| compound | case | theory | remark | harmonic wavenumber [cm-1] |
|---|---|---|---|---|
| α-cristobalite SiO₂(101) slab bearing 4.9 single silanols (≡Si-OH) per square nanometer of surface | band of the bend of OH bonded to Si (mixed with the Si-O stretch of OH bonded to Si; motion of the slab's own bonds; one mode per cell) at the reacting site before the step O-H* + Ir(EtCp)(cod) → O-Ir(cod)* + EtCpH (cod = 1,5-cyclooctadiene), cell covering 1.6 square nanometres | rev-vdW-DF2 | such values missed their lab check in r2SCAN+rVV10 | 976 |